DFT results

Q: What does r²SCAN give for TbRh2B2C (I4/mmm)?
A: The number of 2p electrons per carbon atom in filled states is 3.4 and the centroid of the occupied C 2p PDOS (E_F = 0) is -4.30 eV.

Task: estimate the r²SCAN result for ZnCo2V2 (No. 127).
Answer: worst-axis resistivity scaling figure of merit ρ_0 × λ 27.5 ×10⁻¹⁶ Ω m²

Q: What does r2SCAN+rVV10 shifted to the HSE06 gap give for C16H11Cl4CsO6 (No. 2)?
A: The refractive index at 589 nm for light polarized at 45° to a is 1.50, the refractive index for 589 nm light polarised at an angle of 45° to the b-axis is 1.83 and the principal index of refraction at λ = 589 nm with vibration direction 43° from c is 1.91.

Q: What does r²SCAN give for Hf4AuC2Bi (No. 187)?
A: The formation energy from the elements is -0.71 eV/atom.

Q: What does r²SCAN give for In5Sr2Ba5 (No. 166)?
A: The worst-axis resistivity scaling figure of merit ρ_0 × λ is 52.5 ×10⁻¹⁶ Ω m².

Q: What does r2SCAN+rVV10 give for C10H7Br2NO2 (P-1)?
A: The ΔE_hull is 273 meV/atom, the cohesive energy E_c is 5.03 eV/atom and the density ρ is 2.19 g/cm³.

Task: estimate the r2SCAN+rVV10 result for WTlKSe4 (No. 11).
Answer: main component V_zz of the EFG tensor at W 5.01 ×10²¹ V/m² and W quadrupolar asymmetry parameter η_Q 0.45

Q: What does r²SCAN give for ZnFeZr6 (No. 139)?
A: The C11 is 145 GPa, the C12 is 80.0 GPa, the C13 is 82.5 GPa, the C33 is 130 GPa, the C44 is 55.5 GPa and the C66 is 52.6 GPa.

Q: What does r²SCAN give for VPaPbO5 (No. 15)?
A: The ΔE_hull is 144 meV/atom, the cohesive energy E_c is 6.23 eV/atom, the density ρ is 7.30 g/cm³ and the formation energy with SOC is -2.699 eV/atom.

Q: What does HSE give for CsK3Se2 (Pmc21)?
A: The calculated E_g is 3.01 eV.

Q: What does r2SCAN+rVV10 give for BiInY (No. 139)?
A: The CIE L* is 78, the a* is 3, the CIE 1976 b* coordinate is 3 and the C* (CIELAB color) is 4.

Task: estimate the r2SCAN + spin-orbit coupling result for Rb2KCdBr5 (I4/mcm).
Answer: band gap E_g including spin-orbit coupling (r2SCAN) 3.39 eV